DFT results

DFT (r2SCAN) predicts that Cr2IrPt in #63 has a shear modulus of 113 GPa and a Young's modulus of elasticity of 287 GPa.

r²SCAN+rVV10 predicts that CuZn2InTe2Se2(101) surface in #5 has an IP of 5.18 eV.

r²SCAN+U gives Co3AsO8 in C2/m a bulk elastic modulus of 127 GPa.

DFT (r2SCAN) gives La6Ga2Ge in #189 a bulk elastic modulus of 43 GPa.

DFT (r2SCAN) gives Ti6Ru6OsAl(11-20) surface in #166 a specific surface energy of 2.86 J/m^2.

DFT (r2SCAN) gives Sr2PtHfO6 in #14 a net spin moment of 0.00 μB/atom.

hybrid DFT (HSE06) predicts that TaW3TcO15 in #4 has a calculated direct band gap of 1.75 eV.

DFT (r2SCAN) gives Zr3HgPbB4Bi in #156 an E_f of -0.66 eV atom⁻¹.

DFT (r2SCAN) predicts that Cu2Ga2SF6 in #227 has a mean atomic volume of 12.5 A^3/atom.

the study of adsorption in HSE06 (starting from r²SCAN's structures) predicts that GaAl3O6(0001) surface in #167 (slab: large) has a HSE06 adsorption energy of OH of 1.42 eV.

DFT (r2SCAN) predicts that Re3TcGa2Al2Si4(103) surface in #99 (remark: may be polar) has a specific surface energy of 2.48 J/m^2.

DFT (r2SCAN) predicts that BaCoGa6(001) surface in #123 has a specific surface energy of 0.92 J/m^2.

hybrid DFT (HSE06) gives Sn2(OH)Cl2F3 in #1 a calculated E_gap of 4.25 eV.

r²SCAN+rVV10 predicts that TiSnO2F4(001) surface in #2 has a semilocal IP of 10.22 eV and an electron affinity (semilocal DFT) of 6.20 eV.

hybrid DFT (HSE06) predicts that K3GdBr6 in #14 has a calculated direct band gap of 5.57 eV.

DFT (r2SCAN) predicts that Ni4GaSi7 in #88 has a mean atomic volume of 13.1 A^3/atom.

r²SCAN+rVV10 predicts that CaTe3 in P4/mmm has a mean atomic volume of 32.3 A^3/atom.

DFT (r2SCAN) predicts that Ca8Ge11OsO32 in C2/m (remark: the magnetic order is undecided) has a largest atomic magnetic moment of 0.99 Bohr magnetons, a volume magnetization μ_0M of 0.00 T and an E(lowest non-FM order) − E(FM) of 0.0 meV per magnetic atom.

r²SCAN+rVV10 gives Na3SbO(110) surface in #36 an IP of 2.80 eV.

DFT (r2SCAN) predicts that Co5Ga3 in Cmmm has an E_f of -0.14 eV atom⁻¹.

DFT (PBEsol) gives HfTa2B6 in #191 a shear modulus of 230 GPa and a Young's modulus of elasticity of 550 GPa.

DFT (r2SCAN) predicts that PbTi7Sn8F48 in #225 has a net spin moment of 0.00 μB/atom.

DFT (r2SCAN) predicts that MnB4 (manganese tetraboride) in #58 has an elongation ratio of the Wulff shape of 1.35, a Wulff shape flatness of 1.22, a percentage area of the main crystallographic form in the equilibrium habit of 49 %, an average surface energy γ_avg of the Wulff particle of 2.54 J/m^2, an E_f of a 5 nm nanoparticle of -0.083 eV atom⁻¹ and a sphericity of the equilibrium crystal shape of 0.90.

hybrid DFT (HSE06) gives Y2Te2S in #166 a calculated direct band gap of 1.92 eV and a calculated energy gap including spin-orbit interaction of 1.03 eV.

DFT (r2SCAN) gives Ho2ScRu2Si3 in #38 a theoretical density of 7.25 g/cc, an energy above the lowest-energy combination of other phases of 334 meV/atom and a density of states at the Fermi level of 0.66 per eV per atom.

r²SCAN+rVV10 gives Mg12Sb3AsN4 in #123 a bulk elastic modulus of 90 GPa.

DFT (r2SCAN) predicts that Mo9Pd2Pt(001) surface in #12 (slab: large) has a ΔE_ads(H2O) at the r²SCAN level of -0.36 eV.

DFT (r2SCAN) predicts that La6Zn2O6Te2Se3(001) surface in #119 has a specific surface energy of 0.73 J/m^2.

DFT (r2SCAN) gives NaAu3Zr2O6 in #12 a theoretical density of 8.32 g/cc, an energy above the lowest-energy combination of other phases of 86 meV/atom and an E_coh of 5.40 eV atom⁻¹.

DFT (r2SCAN) predicts that Ni2SiP in #61 has a calculated E_gap of 0.00 eV.

r²SCAN+rVV10 gives Ba12Ga3AlTe2O24 in #38 a theoretical density of 6.45 g/cc, an energy above the lowest-energy combination of other phases of 30 meV/atom and an E_coh of 5.36 eV atom⁻¹.

DFT (r2SCAN) gives Ba6Cu4Sc3InO10Se4(113) surface in #38 a specific surface energy of 0.80 J/m^2.